## OH⁻-induced splitting of Si(GeH3)2(OH)-GeH3 (SiGe model cluster) at its Si–Ge bond under aqueous conditions, 1 M etchant, 3 more waters treated explicitly, associative channel
ωB97M-V/SMD//B3LYP-D4 results
remark: this method missed its lab check; ωB97M-V's barriers for Ge and SiGe are far above those from measured etch rates
gas-phase electronic contribution to the activation free energy at 25 °C: 15.5 kJ mol⁻¹
contribution of implicit solvation to the free energy of activation at 25 °C: 34.7 kJ mol⁻¹
vibrational zero-point term in the activation Gibbs energy at T = 25 °C: -0.7 kJ mol⁻¹
thermal enthalpy contribution to the Gibbs free energy of activation at 25 °C: -6.3 kJ mol⁻¹
entropic contribution (−TΔS‡) to the Gibbs free energy of activation at 25 °C: 15.8 kJ mol⁻¹

## cleavage of the Si–O bond by aqueous F⁻ in the Si(OH)F2-OSiH3 cluster model of SiO2, no further explicit waters, etchant at 1 mol/L, associative path
ωB97M-V/SMD//B3LYP-D4 results
remark: this method missed its lab check; with so few waters the separated reactants lie too high, so the etchant seems too reactive
gas-phase electronic contribution to the activation free energy at 25 °C: 68.1 kJ mol⁻¹
contribution of implicit solvation to the free energy of activation at 25 °C: 32.3 kJ mol⁻¹
vibrational zero-point term in the activation Gibbs energy at T = 25 °C: -6.3 kJ mol⁻¹
thermal enthalpy contribution to the Gibbs free energy of activation at 25 °C: -0.5 kJ mol⁻¹
entropic contribution (−TΔS‡) to the Gibbs free energy of activation at 25 °C: -0.4 kJ mol⁻¹

## hydrolysis of the Si–Br bond in SiH(SiH3)2–Br (a cluster model of halogen-etched silicon) in aqueous solution, associative mechanism, in pure water, 3 extra water molecules treated explicitly
ωB97M-V/SMD//B3LYP-D4 results
remark: this method missed its lab check; rough, as its top isn't a saddle
gas-phase electronic contribution to the activation free energy at 25 °C: -17.9 kJ mol⁻¹
contribution of implicit solvation to the free energy of activation at 25 °C: -1.0 kJ mol⁻¹
vibrational zero-point term in the activation Gibbs energy at T = 25 °C: 1.9 kJ mol⁻¹
thermal enthalpy contribution to the Gibbs free energy of activation at 25 °C: 3.4 kJ mol⁻¹
entropic contribution (−TΔS‡) to the Gibbs free energy of activation at 25 °C: 36.4 kJ mol⁻¹

## W–O bond cleavage in WO2(OH)-OWO2OH (WO3 cluster model) by HO2⁻ in aqueous solution with the anion's O–O bond left intact, 3 additional explicit water molecules, 1 M etchant, pathway in which the metal first binds the incoming group
ωB97M-V/SMD//B3LYP-D4 results
remark: this method missed its lab check; rough, as its top isn't a saddle; the metal has fewer neighbors than in many solids, so may react far more easily than its film; the metal may hold too few waters; ωB97M-V's barriers on metals are below measured ones; forms with a further bridge, which can be much lower, were left out
gas-phase electronic contribution to the activation free energy at 25 °C: 12.7 kJ mol⁻¹
contribution of implicit solvation to the free energy of activation at 25 °C: 14.4 kJ mol⁻¹
vibrational zero-point term in the activation Gibbs energy at T = 25 °C: -1.7 kJ mol⁻¹
thermal enthalpy contribution to the Gibbs free energy of activation at 25 °C: -2.6 kJ mol⁻¹
entropic contribution (−TΔS‡) to the Gibbs free energy of activation at 25 °C: 3.9 kJ mol⁻¹

## aqueous cleavage of the Si-O bond of Si(CH2Cl)(OH)2-OSiH3 (a cluster model of a low-k film or a silane's monolayer) by HF with H3O⁺, with 3 extra water molecules treated explicitly, 1 mol L⁻¹ preassembled etchant, via an associative pathway
ωB97M-V/SMD//B3LYP-D4 results
remark: this method missed its lab check
gas-phase electronic contribution to the activation free energy at 25 °C: -27.0 kJ mol⁻¹
contribution of implicit solvation to the free energy of activation at 25 °C: 19.6 kJ mol⁻¹
vibrational zero-point term in the activation Gibbs energy at T = 25 °C: 17.1 kJ mol⁻¹
thermal enthalpy contribution to the Gibbs free energy of activation at 25 °C: -3.4 kJ mol⁻¹
entropic contribution (−TΔS‡) to the Gibbs free energy of activation at 25 °C: 62.0 kJ mol⁻¹

## Ge–Ge bond cleavage in Ge(GeH3)(OH)2-GeH3 (Ge cluster model) by H2O, assisted by HF, in aqueous solution, 3 additional explicit water molecules, 1 M etchant, direct pathway without adduct formation
ωB97M-V/SMD//B3LYP-D4 results
remark: this method missed its lab check; ωB97M-V's barriers for Ge and SiGe are far above those from measured etch rates
gas-phase electronic contribution to the activation free energy at 25 °C: 113.9 kJ mol⁻¹
contribution of implicit solvation to the free energy of activation at 25 °C: -25.9 kJ mol⁻¹
vibrational zero-point term in the activation Gibbs energy at T = 25 °C: -1.4 kJ mol⁻¹
thermal enthalpy contribution to the Gibbs free energy of activation at 25 °C: -6.1 kJ mol⁻¹
entropic contribution (−TΔS‡) to the Gibbs free energy of activation at 25 °C: 67.1 kJ mol⁻¹

## the aqueous cleavage of the Si-N bond of Si(NHSiH3)2F-NHSiH3 (a cluster model of silicon nitride) by water (helped by H2SO4), 3 further explicit waters, etchant at 1 mol/L, its parts already together, associative path
ωB97M-V/SMD//B3LYP-D4 results
remark: this method missed its lab check; ωB97M-V's Si-N barriers are far below those from measured etch rates
gas-phase electronic contribution to the activation free energy at 25 °C: 128.3 kJ mol⁻¹
contribution of implicit solvation to the free energy of activation at 25 °C: -55.7 kJ mol⁻¹
vibrational zero-point term in the activation Gibbs energy at T = 25 °C: -6.1 kJ mol⁻¹
thermal enthalpy contribution to the Gibbs free energy of activation at 25 °C: -4.2 kJ mol⁻¹
entropic contribution (−TΔS‡) to the Gibbs free energy of activation at 25 °C: 7.2 kJ mol⁻¹

## HF/H3O⁺-mediated cleavage of the Nb–N bond in aqueous solution (oxidised niobium nitride surface modelled as a NbO(OH)2-NHNbO(OH)2 cluster), 3 extra explicit H2O, [preassociated etchant] = 1 M, via initial coordination of the entering group to the metal
ωB97M-V/SMD//B3LYP-D4 results
remark: this method missed its lab check; the metal has fewer neighbors than in many solids, so may react far more easily than its film; the metal may hold too few waters; ωB97M-V's barriers on metals are below measured ones; forms with a further bridge, which can be much lower, were left out
gas-phase electronic contribution to the activation free energy at 25 °C: 75.0 kJ mol⁻¹
contribution of implicit solvation to the free energy of activation at 25 °C: -14.8 kJ mol⁻¹
vibrational zero-point term in the activation Gibbs energy at T = 25 °C: -12.5 kJ mol⁻¹
thermal enthalpy contribution to the Gibbs free energy of activation at 25 °C: 0.7 kJ mol⁻¹
entropic contribution (−TΔS‡) to the Gibbs free energy of activation at 25 °C: -2.1 kJ mol⁻¹

## H3O⁺-mediated Si–O bond hydrolysis in Si(OSiH3)2(OCH3)–OSiH3 (SiO2 cluster model) in aqueous solution, 1 M etchant, 3 more waters treated explicitly, associative channel
ωB97M-V/SMD//B3LYP-D4 results
remark: this method missed its lab check; probably too high, as the hydronium must stay beside the bond
gas-phase electronic contribution to the activation free energy at 25 °C: -20.3 kJ mol⁻¹
contribution of implicit solvation to the free energy of activation at 25 °C: 41.0 kJ mol⁻¹
vibrational zero-point term in the activation Gibbs energy at T = 25 °C: 5.3 kJ mol⁻¹
thermal enthalpy contribution to the Gibbs free energy of activation at 25 °C: -5.1 kJ mol⁻¹
entropic contribution (−TΔS‡) to the Gibbs free energy of activation at 25 °C: 67.8 kJ mol⁻¹

## hydrolytic Si–O bond scission by H3O⁺ in aqueous acid for silicon oxynitride modeled as the Si(NH2)3-OSiH3 cluster, 1 M etchant, 3 more waters treated explicitly, associative channel
ωB97M-V/SMD//B3LYP-D4 results
remark: this method missed its lab check; probably overstates the barrier, as another protonated group would leave first
gas-phase electronic contribution to the activation free energy at 25 °C: 96.5 kJ mol⁻¹
contribution of implicit solvation to the free energy of activation at 25 °C: 7.1 kJ mol⁻¹
vibrational zero-point term in the activation Gibbs energy at T = 25 °C: -5.6 kJ mol⁻¹
thermal enthalpy contribution to the Gibbs free energy of activation at 25 °C: -3.3 kJ mol⁻¹
entropic contribution (−TΔS‡) to the Gibbs free energy of activation at 25 °C: 8.9 kJ mol⁻¹

## the aqueous oxidation of the Si-H bond of SiH3-H by HO2⁻, 3 further explicit waters, etchant at 1 mol/L, multistep oxidation
ωB97M-V/SMD//B3LYP-D4 results
remark: this method missed its lab check
gas-phase electronic contribution to the activation free energy at 25 °C: -9.7 kJ mol⁻¹
contribution of implicit solvation to the free energy of activation at 25 °C: 48.4 kJ mol⁻¹
vibrational zero-point term in the activation Gibbs energy at T = 25 °C: 4.3 kJ mol⁻¹
thermal enthalpy contribution to the Gibbs free energy of activation at 25 °C: -0.7 kJ mol⁻¹
entropic contribution (−TΔS‡) to the Gibbs free energy of activation at 25 °C: 40.1 kJ mol⁻¹

## H3PO4 attack on GeH2(GeH3)–OH (molecular model of germanium) in water with cleavage of the Ge–O bond, 1 M etchant, 3 more waters treated explicitly, associative channel
ωB97M-V/SMD//B3LYP-D4 results
remark: this method missed its lab check
gas-phase electronic contribution to the activation free energy at 25 °C: -52.9 kJ mol⁻¹
contribution of implicit solvation to the free energy of activation at 25 °C: 44.6 kJ mol⁻¹
vibrational zero-point term in the activation Gibbs energy at T = 25 °C: 2.2 kJ mol⁻¹
thermal enthalpy contribution to the Gibbs free energy of activation at 25 °C: -0.4 kJ mol⁻¹
entropic contribution (−TΔS‡) to the Gibbs free energy of activation at 25 °C: 54.2 kJ mol⁻¹

## aqueous cleavage of the Si-O bond of SiF2-O in the ring SiF2O(SiH2O)3 (a cluster model of SiO2) by water (helped by H3PO4), 1 M etchant, 3 more waters treated explicitly, associative channel
ωB97M-V/SMD//B3LYP-D4 results
remark: this method missed its lab check
gas-phase electronic contribution to the activation free energy at 25 °C: -50.9 kJ mol⁻¹
contribution of implicit solvation to the free energy of activation at 25 °C: 41.4 kJ mol⁻¹
vibrational zero-point term in the activation Gibbs energy at T = 25 °C: -3.2 kJ mol⁻¹
thermal enthalpy contribution to the Gibbs free energy of activation at 25 °C: -4.9 kJ mol⁻¹
entropic contribution (−TΔS‡) to the Gibbs free energy of activation at 25 °C: 71.1 kJ mol⁻¹

## Ge–O bond cleavage in Ge(OH)F2-OGe(OH)3 (a cluster model of GeO2) by HF in aqueous solution, 1 M etchant, 3 more waters treated explicitly, associative channel
ωB97M-V/SMD//B3LYP-D4 results
remark: this method missed its lab check
gas-phase electronic contribution to the activation free energy at 25 °C: 10.8 kJ mol⁻¹
contribution of implicit solvation to the free energy of activation at 25 °C: 30.8 kJ mol⁻¹
vibrational zero-point term in the activation Gibbs energy at T = 25 °C: -1.1 kJ mol⁻¹
thermal enthalpy contribution to the Gibbs free energy of activation at 25 °C: -2.8 kJ mol⁻¹
entropic contribution (−TΔS‡) to the Gibbs free energy of activation at 25 °C: 4.9 kJ mol⁻¹

## aqueous oxidation of the Si-Si bond of Si(OSiH3)(SiH3)(OH)-SiH3 (a cluster model of silicon with oxygen) by HO2⁻, multistep oxidation in 1 M etchant with 3 extra explicit solvent waters
ωB97M-V/SMD//B3LYP-D4 results
remark: this method missed its lab check
gas-phase electronic contribution to the activation free energy at 25 °C: -3.5 kJ mol⁻¹
contribution of implicit solvation to the free energy of activation at 25 °C: 23.8 kJ mol⁻¹
vibrational zero-point term in the activation Gibbs energy at T = 25 °C: 0.8 kJ mol⁻¹
thermal enthalpy contribution to the Gibbs free energy of activation at 25 °C: -5.0 kJ mol⁻¹
entropic contribution (−TΔS‡) to the Gibbs free energy of activation at 25 °C: 13.2 kJ mol⁻¹

## aqueous cleavage of the Si-H bond of Si(OSiH3)(SiH3)(OH)-H (a cluster model of silicon with oxygen) by OH⁻, 1 M etchant, 3 more waters treated explicitly, associative channel
ωB97M-V/SMD//B3LYP-D4 results
remark: this method missed its lab check
gas-phase electronic contribution to the activation free energy at 25 °C: 49.5 kJ mol⁻¹
contribution of implicit solvation to the free energy of activation at 25 °C: 11.0 kJ mol⁻¹
vibrational zero-point term in the activation Gibbs energy at T = 25 °C: -15.5 kJ mol⁻¹
thermal enthalpy contribution to the Gibbs free energy of activation at 25 °C: -1.3 kJ mol⁻¹
entropic contribution (−TΔS‡) to the Gibbs free energy of activation at 25 °C: 1.3 kJ mol⁻¹